PBEsol predicts that epsilon-Fe (remark: doubtful) has a total energy with respect to the body-centered cubic phase of -26.13 meV/atom.

HSE06@PBE predicts that MoSeTe (space group P-3m1) (+3% biaxial strain in the (0001) plane, other dimensions held) has a theoretical band gap E_g of 0.78 eV.

PBE predicts that Cd2SnF6 (space group Cmmm) (remark: doubtful) has a maximum zone-centre vibrational frequency of the computational cell of 358.5 1/cm.

PBE gives Sc5N4P (space group R-3m) (+1.5% biaxial strain in the (11-20) plane) a c of 42.43 angstrom, a calculated density of 4.002 g/cm^3, an average nearest-neighbor distance ⟨d_NN⟩ of 2.273 angstrom, a minimum first-shell coordination distance d_min of P of 2.680 angstrom, a maximum distance from P to its first-shell neighbors of 2.685 angstrom and a lattice strain perpendicular to the (11-20) planes of -1.022 %.

MACE-MPA-0+D3(BJ) (machine-learned potential) gives Sc2InGaO6 (space group R3) a volume of 11.5 Å^3/atom.

MACE-MPA-0 (machine-learned potential) gives Mg4SSe3 (space group Cm) (Cm order with 46% unlike pairs) an enthalpy of formation of -1.30 eV per atom.

BLYP gives Sn2ScNaO6 (space group I-42m) (remark: doubtful: it includes the strain energy of another functional's geometry) an enthalpy of formation of -1.89 eV per atom.

GFN1-xTB (tight binding) predicts that Ga6P5As (space group Cm) has an isotropic shear modulus μ (Hill approximation) of 31.60 GPa and a Young's modulus E in the Hill approximation of 80.10 GPa.